Computed values

r2SCAN-D4/SMD//B3LYP-D4 gives the aqueous oxidation of the Si-H bond of Si(SiH3)(CH3)(OH)-H (a cluster model of silicon with carbon) by H2O2 (with 3 extra water molecules treated explicitly, 1 mol L⁻¹ etchant, oxidation via a multistep mechanism) (remark: this method missed its lab check) a Gibbs free energy of association of the separated reactants into the reactant complex at 25 °C of 17.8 kJ/mol, a Gibbs free energy of the intermediate (adduct) relative to the separated reactants at 25 °C of 76.7 kJ/mol, a free energy of the second transition state (H–O bond forming, Si–H and O–O bonds breaking, hydrogen transfer) with respect to the isolated reactants at 25 °C of 81.4 kJ/mol and a Gibbs free energy of the product complex relative to the separated reactants at 25 °C of -429.1 kJ/mol.

r2SCAN+rVV10//rev-vdW-DF2 gives the reaction SiH2N(CH3)2* → N(CH3)2* + SiH2* on W(110) (remark: not checked against measurements) an energy of reaction with all species adsorbed separately of -0.37 eV.

transition-state theory on ωB97M-V//r2SCAN+rVV10 predicts that the reaction [C6H6N]* + Ru(tmm)(CO)3 → [C6H6N]Ru(tmm)(CO)2* + CO (Ru(tmm)(CO)3 = tricarbonyl(trimethylenemethane)ruthenium) at a full inhibitor layer of aniline (bound by aniline + OH* → C6H6N* + H2O; 2.3 per nm²) on hydroxylated m-ZrO2(-111) with 4.5 bridging OH/nm² (A = 1.33 nm², P = 10 Pa) (remark: not checked against measurements; an unconfirmed saddle; with estimated vibrations) has an Arrhenius activation energy of the reaction from the adsorbed state at 250 °C of 1.90 eV, a log10 of the surface reaction rate constant relative to the adsorbed state, k in s⁻¹, T = 250 °C of -5.2, a common logarithm of the rate coefficient for the reverse process (per second) at 250 °C of 8.0 and a log10 of the fraction of impinging molecules that react at 250 °C of -14.0.

optB88-vdW//rev-vdW-DF2 gives the reaction Rh(C2H4)(Cp)* → Rh(C2H4)* + (Cp)* on Rh(111) (remark: the same calculation in rev-vdW-DF2 missed its lab check; DFT didn't follow the whole path) an activation energy (Ea) relative to the adsorbed reactant state of 0.11 eV.